Simulation summary

## single Zr atom adsorbed at the B step edge (triangular microfacet) of Ir(111)
transition-state theory on PBEsol with r²SCAN+rVV10's prefactor results
remark: the same calculation in r2SCAN+rVV10 missed its lab check on barriers; the prefactor is assumed, and may be tenfold off
exchange rate per path for step descent at 25 °C: 0.12 s⁻¹
exchange rate per path for step descent at 100 °C: 57 s⁻¹
exchange rate per path for step descent at 250 °C: 64000 s⁻¹
exchange rate per path for step descent at 400 °C: 3.2e+06 s⁻¹

## gaseous SiH(OEt)3, name: triethoxysilane
G0W0@ωB97X-D3(BJ)//ωB97X-D3(BJ) results
negative of the energy of occupied level 13 relative to vacuum, counted from the highest, degenerate levels grouped: 16.2 eV
negative of the energy of occupied level 14 relative to vacuum, counted from the highest, degenerate levels grouped: 16.8 eV
negative of the energy of occupied level 15 relative to vacuum, counted from the highest, degenerate levels grouped: 18.1 eV

## inward diffusion of F at the N-terminated ε-TaN(10-11) surface, the most weakly bound atom of an adsorbed layer of 4.8 F atoms/nm² (4 per cell), with the others left on the surface, from its most stable site up to 2.15 Å deep to that 2.15 to 4.3 Å deep
r²SCAN+rVV10 on rescaled rev-vdW-DF2 geometries results
remark: not checked against measurements; metastable, as a structure with a displaced host atom lies lower; the saddle leads to a state with a displaced host atom; not the effective barrier, as the route passes a lower minimum that would trap the atom
saddle-point energy relative to the initial site, ZPE not included: 0.89 eV

## low-density amorphous InGaZnO4 (4.75 g/cm³), O atom (neighbours In at 2.08 Å (which has 4 O), In at 2.09 Å (5 O), In at 2.13 Å (3 O); 2.43 Å from the defect) at an O vacancy (charge 0; the missing O was bonded to 2 In and 1 Ga; nearest metals In at 1.5 Å, Ga at 1.7 Å, Zn at 2.5 Å, In at 2.7 Å and Ga at 3.0 Å), broadened by 1 eV, energy scale aligned to the experimental peak of ZnO
LAK with a full core hole on r²SCAN geometries results
remark: not checked against measurements; a learned potential made the glass; includes a lasting rearrangement of the glass
X-ray absorption cross-section σ at O K-edge peak 1 of 4: 1.47 Mb
peak absorption cross section at the oxygen K edge (2nd peak out of 4): 0.50 Mb
maximum cross-section of the 3rd of 4 peaks in the O K-edge absorption spectrum: 0.55 Mb
cross section at the 4th of 4 maxima in the O K-edge XANES: 0.42 Mb

## C vacancy with added 2 H near the interface of SiO2 on the polar faces of 4H-SiC, 3.8 Å inside 4H-SiC from interface 1, SiO2/4H-SiC on the (0001) Si face
TASK results
remark: one site in one model; shallow levels aren't counted
most stable defect charge state at the valence-band edge of 4H-SiC: 2 e
stable defect charge in the n-type limit (EF = E_CBM) of 4H-SiC: -2 e

## bare 2×2 adatom–rest-atom reconstructed (111) face of Si, C atom (bonded to H, C and N; one of 2 alike) of intact adsorbed pyridine, adsorbate coverage of 0.65 per nm²
HSE06 ΔSCF on r²SCAN+rVV10 geometries results
remark: the real surface's full reconstruction is left out; less sure, as electrons probably drifted into a level that the hole pulls down
binding energy Eb of the carbon 1s level with respect to the vacuum level of the surface without adsorbates (calibrated to one measured line): 289.66 eV

## bixbyite In2O3 (Ia-3), Al on In's site next to Ga on In's site, charge +1, spin 1/2, on the In site with 6 O at a mean 2.18 Å and the In site with 6 O at a mean 2.19 Å, about C1 symmetry, nucleus: O with 4 In at 2.12 to 2.27 Å, 2.71 Å from the atom with the most spin
DD-PBE0 on HSE06 geometries results
¹⁷O isotropic hyperfine coupling constant: -7.74 MHz
anisotropic part b of the ¹⁷O hyperfine interaction (A∥ = a_iso + 2b): -10.8 MHz
quadrupolar coupling constant χ of oxygen-17: -1.43 MHz
N↑ − N↓ in the atom's Voronoi cell: 0.059 electrons

## amorphous In-Zn oxide (In:Zn = 1:5), In atom (neighbours O at 2.09, 2.10, 2.20, 2.21 and 2.21 Å; nearest metal Zn at 2.97 Å), defect-free, quenched sample 4
HSE06 ΔSCF on r²SCAN geometries results
remark: not checked against measurements; a learned potential made the glass
indium 3d core-level binding energy minus its mean value in the film without defects: -0.08 eV

## AlLi (Fd-3m, No. 227), N(i)-V(Li) pair, in a hole beside the vacant site
r²SCAN results
defect relaxation volume (256-site supercell): 8.2 Å³
shortest defect–Al distance: 1.81 Å
N–vacancy-centre distance: 2.84 Å

## the reaction (CH3)3CNH2* → CH3C(CH3)CH3* + NH2* on Hf/N-terminated HfN(100)
r²SCAN+rVV10//rev-vdW-DF2 results
remark: the same calculation in rev-vdW-DF2 missed its lab check
barrier height from the adsorbed reactant to the transition state: 1.20 eV
saddle-point energy with respect to the gaseous reactant: -0.25 eV

## monoclinic (P21/c) ZrO2 with Ba on 6.25% of the cation sites and W on 6.25% of the cation sites, stress-free, one quasi-random Zr28Ba2W2O64 cell
LDA results
remark: not checked against measurements
total energy difference with respect to the polar Pca2_1 polymorph: -11.8 meV per formula unit

## (101)-oriented alpha-cristobalite SiO2 with a silanol number of 4.9 OH/nm2 (all single silanols), reaction O-WF5* + glycol → O-WF4(OCH2CH2OH)* + HF (co-reactant's ligand exchange; following O-H* + WF6 → O-WF5* + HF; the grafted W is bonded to one O of the surface), simulation box cross-sectional area: 1.63 nm2
r²SCAN+rVV10 results
saddle-point distance R(W···O) of the bond formed in the reaction: 2.01 Å
saddle-point distance R(H···O) of the bond formed in the reaction: 1.04 Å
saddle-point distance R(H···F) of the bond formed in the reaction: 1.29 Å
interatomic O-H distance at the TS for the shorter of two bonds that break: 1.08 Å
transition-state O-H bond length, longer of the two bonds broken: 1.52 Å
TS bond length of the scissile W-F bond: 2.08 Å

## the gas-phase abstraction Ir(Me-amd)(CO)2 + H → Ir(CH3NC(CH3)NCH2)(CO)2 + H2, Me-amd: N,N'-dimethylacetamidinate
transition-state theory with Eckart tunneling on PW6B95-D3(BJ)//ωB97X-D3(BJ) results
remark: not checked against measurements
base-10 logarithm of the limiting high-pressure rate constant k∞ in cm³ molecule⁻¹ s⁻¹ at 100 °C: -11.3
base-10 logarithm of the limiting high-pressure rate constant k∞ in cm³ molecule⁻¹ s⁻¹ at 200 °C: -11.2
base-10 logarithm of the limiting high-pressure rate constant k∞ in cm³ molecule⁻¹ s⁻¹ at 300 °C: -11.1
base-10 logarithm of the limiting high-pressure rate constant k∞ in cm³ molecule⁻¹ s⁻¹ at 400 °C: -10.9

## tetragonal GeO2, V(Ge)-H(i) pair, charge -3, Cs symmetry, local vibrational mode: the highest of 2, mainly a stretch of O-H
r²SCAN results
fractional contribution of the defect's hydrogen atom to the kinetic energy of the mode: 0.94
modal KE fraction (O neighbour, 0.99 Å from defect H): 0.06
tilt of the defect H atom's oscillation direction away from the c-axis: 26 °

## V_O defect in the vicinity of the interface between HfO2/SiO2 and Si0.75Ge0.25(001) coherently strained to Si, 0.3 Å into the Si0.75Ge0.25 from interface 1, the upper (001) face of Si0.75Ge0.25 against SiO2, total charge 0, reaction: Si-Si + H2 → Si-H + H-Si
RPBE results
remark: one path at one site in one model; not checked against measurements
energy change from the isolated neutral site and gaseous H2 to the initial state: 0.01 eV
energy of the transition state with respect to the neutral site plus free H2: 2.43 eV
final-state energy relative to the isolated neutral site and gas-phase H2: 0.96 eV

## Hf2Si2O5N2 in non-crystalline form, reaction Si-O + HBr → Si-Br + H-O of one molecule with one Si-O bond, for one representative 1.67 Å Si–O bond, attacked Si coordinated by 2 O and 2 N, leaving O by 2 Si, Si–O–Si angle 129°
transition-state theory on r²SCAN+rVV10 results
remark: not checked against measurements; a learned potential made the glass; other bonds change too; may be several orders of magnitude too high; the search is unsure in glasses with a metal; the highest of 2 saddles; includes the molecule's move from another atom, where it may react more easily; no tunnelling or back reaction
log10 of the rate constant in s⁻¹ from the pre-reaction complex at 25 °C: 11.2